{"formula": "GaIn3Sb3As", "sg": "Pm", "xc": "HSE", "remark": "doubtful: the gap is so narrow that the bands may be inverted", "hole effective mass mh* harmonically averaged over directions [m_e]": 0.238}
{"formula": "BiYO4", "sg": "P2/c", "case": "(001)-oriented surface, 10.9 Å film", "xc": "HISS", "calculated minimum direct band gap [eV]": 3.277}
{"formula": "Ba2CaRuO6", "sg": "Fm-3m", "case": "Ta substituting for Ca, 1 in 4", "xc": "r²SCAN+D3(BJ)-ATM", "remark": "not the ground state", "DOS within ~0.4 eV of EF [states/eV per atom]": 0.180, "degree of spin polarisation around EF [%]": 96.36, "total spin moment ms of the cell [Bohr magnetons]": 11, "maximum site-projected spin moment [Bohr magnetons]": 1.550}
{"formula": "CrTi2MoN4", "sg": "P3m1", "case": "Fe substituting for Cr, 1 in 4", "xc": "GGA-PBEsol", "DOS within ~0.4 eV of EF [states/eV per atom]": 0.556, "degree of spin polarisation around EF [%]": 4.07, "total spin moment ms of the cell [Bohr magnetons]": 3.89, "maximum site-projected spin moment [Bohr magnetons]": 2.678}
{"formula": "wurtzite-stannite ZnCu2GeS4", "sg": "Pmn21", "case": "Ti at the Cu position (TiCu), 1 in 8", "xc": "TM", "remark": "doubtful: the cells may differ in a second way, such as a distortion that only some of them made, so their differences needn't come from the stated change", "total spin moment ms of the cell [Bohr magnetons]": 1.001, "maximum site-projected spin moment [Bohr magnetons]": 0.701}
{"formula": "AlP3", "sg": "R-3m", "case": "(10-11)-oriented surface, 10.2 Å film", "xc": "r²SCAN+rVV10", "E_surf [J m-2]": 0.71}
{"formula": "Ba3SrSn2O8", "sg": "Amm2", "xc": "GGA-PBEsol", "E_form [eV atom⁻¹]": -2.49}
{"formula": "HfZn2O4", "sg": "C2/m", "xc": "HSE", "calculated energy gap [eV]": 4.57}
{"formula": "SnAg3", "sg": "I4/mmm", "case": "(100)-oriented surface, 6.3 Å film", "xc": "r²SCAN", "mean nearest-neighbour distance [Å]": 2.894, "distance between the top and bottom atomic planes of the slab [Å]": 4.599, "minimum distance between any two atoms [Å]": 2.862}
{"formula": "Ni3PdPt2Fe2", "sg": "P4mm", "case": "neutral Ni on the Fe site (NiFe) (next to 4 Ni, 4 Pd and 4 Pt), 32-atom cell", "xc": "GAM", "DOS within ~0.4 eV of EF [states/eV per atom]": 0.921, "degree of spin polarisation around EF [%]": -60.89, "total spin moment ms of the cell [Bohr magnetons]": 35.37, "maximum site-projected spin moment [Bohr magnetons]": 3.303}
{"formula": "Nb2V5Mo5", "sg": "C2/m", "case": "neutral V vacancy (next to 6 Mo, 4 Nb and 4 V), 36-atom cell, from the pure elements", "xc": "HSE", "remark": "doubtful: it includes the strain energy of another functional's geometry", "ΔEf [eV]": 4.39}
{"formula": "Al3GaN3Sb", "sg": "P3m1", "case": "nanosheet, 1 layer", "xc": "HSE", "remark": "doubtful", "DOS within ~0.2 eV of EF [states/eV per atom]": 0.109}
{"formula": "Rh3Ru3Ta2", "sg": "Pm", "xc": "rVV10", "mean atomic volume [Å^3/atom]": 15.1}
{"formula": "CuY3Mg3Ge2", "sg": "P-62m", "case": "neutral Y vacancy (VY), 27-atom cell, from the pure elements", "xc": "r²SCAN", "ΔEf [eV]": 3.08}
{"formula": "Pd3Pt12V", "sg": "P4/mmm", "case": "Fe at the Pt position (Fe_Pt) (site 2 of 5), 8.33% Fe", "xc": "PBEsol+DMFT", "maximum dynamically screened moment of a d shell in the paramagnetic state [Bohr magnetons]": 2.992, "max. d-shell μ_inst [Bohr magnetons]": 3.121}
{"formula": "HgTeCl", "sg": "P-1", "case": "nanosheet, 4 layers", "xc": "r²SCAN+D3(BJ)+SOC", "valence band maximum below the vacuum level [eV]": 5.50}